Computed values

Sr2Pd2Ga (space group Fdd2), (100) surface, 5.1 Å film
functional: HSE06
work function: 2.77 eV

Sc2S3 (discandium trisulfide) (space group P-3m1, no. 164), atomically thin sheet, 3 monolayers
functional: rev-vdW-DF2
hole mass (harmonic mean over directions): 1.137 m_e

Cu3VZr2 (space group R-3m, no. 166)
functional: LAK
density of states within about 0.4 eV of the Fermi level: 0.905 states/eV per atom
spin polarisation near the Fermi level: -4.85 %
largest spin moment on one atom: 2.187 μB

Al4Cu5Co (space group C2/m, no. 12), (010) slab, 5.9 Å thick layer
functional: PBEsol
magnetic moment: 0.05 μB per atom

cubic antiperovskite SnBa3O, H substituting for O, 1 out of 8
functional: r²SCAN
remark: doubtful
net spin moment of the cell: 0.007 μB
largest spin moment on one atom: 0.001 μB

SO3 (sulfur(VI) oxide) (space group P2_1/c, no. 14), Nb substituting for S, 1 out of 8
functional: SevenNet-0+D3(BJ) (machine-learned potential)
substitution energy: -2.59 eV

Nb7Ti (space group I4/mmm, no. 139), (100) slab, 9.2 Å thick layer
functional: r²SCAN
surface energy: 2.16 J/m²

ULi2N2 (space group P-3m1, no. 164), (11-20) slab, 8.6 Å thick layer
functional: LDA
theoretical band gap: 0.00 eV

Al2SSe2 (space group Imm2, no. 44), neutral S-site vacancy, vs. pure elements, 45 atoms/cell
functional: LDA
remark: doubtful: it includes the strain energy of another functional's geometry
formation energy: 2.61 eV

Fe4Al3Si (space group P4/mmm), Ge substituting for Al (14-fold site), 1 in 12
functional: TM
density of states within about 0.4 eV of the Fermi level: 0.907 states/eV per atom
spin polarisation near the Fermi level: -43.13 %
net spin moment of the cell: 5.477 μB
largest spin moment on one atom: 0.691 μB

Zn2Pd9Hf (space group P4/mmm, no. 123), Ga substituting for Zn, 1 out of 4
functional: PET-OMat-S (machine-learned potential)
substitution energy: -0.66 eV

Sn2AuPd3Sb6 (space group R-3, no. 148), (0001) slab, 3.8 Å thick layer
functional: r2SCAN+SOC
remark: doubtful: it includes the strain energy of another functional's geometry
surface energy: 0.43 J/m²

Hf2VC3 (space group P-3m1), (10-10) surface, 5.5 Å film
functional: PBEsol
work function: 3.46 eV

PdIrLa4Te2 (space group P2/m, no. 10), neutral Te-site vacancy (site 1 of 2), calculated in a cell of 32 atoms
functional: r²SCAN
density of states within about 0.4 eV of the Fermi level: 0.645 states/eV per atom

CrAgTe2 (space group R-3m, no. 166), (11-20) slab, 5.9 Å thick layer
functional: r2SCAN+rVV10
work function: 5.05 eV

infinite-layer CuSrO2 (space group P4/mmm, no. 123)
functional: AM05
density of states within about 0.4 eV of the Fermi level: 0.261 states/eV per atom

CrBr2 (chromous bromide) (space group P4_2/mnm, no. 136), (001) slab, 5.6 Å thick layer
functional: r²SCAN
largest spin moment on one atom: 4.003 μB

Tl2PdBr5Cl (space group I4mm, no. 107)
functional: HSE12
remark: doubtful: it includes the strain energy of another functional's geometry
energy of mixing from PdTl2Cl6 and PdTl2Br6 in the Fm-3m structure: 1.332 meV/atom

Ga2S2Te (space group I41md), Mn substituting for Ga, 1 in 12
functional: HSE06
remark: doubtful: it includes the strain energy of another functional's geometry
substitution energy: 0.57 eV

InSc3Y2N6 (space group Pmmm, no. 47), Si substituting for In, 1 out of 4
functional: PBEsol
theoretical widest gap near the Fermi level: 0.482 eV
theoretical gap between filled and empty levels: 0.000 eV

AgPt3La2Si4 (space group P-4m2, no. 115), neutral Si antisite on the Pt site (5-fold site), calculated in a cell of 40 atoms
functional: MS1
density of states within about 0.4 eV of the Fermi level: 0.384 states/eV per atom

rutile chromium(IV) oxide, (100) slab, 11.0 Å thick layer
functional: r²SCAN
density of states within about 0.2 eV of the Fermi level: 0.310 states/eV per atom
spin polarisation near the Fermi level: 100 %
largest spin moment on one atom: 2.358 μB

Pt4SnS3Se7 (space group P3m1, no. 156)
functional: rVV10
density of states within about 0.4 eV of the Fermi level: 0.233 states/eV per atom

MgRh2Al (space group P4/mmm), (110) surface, 4.2 Å film
functional: WC
theoretical band gap: 0.00 eV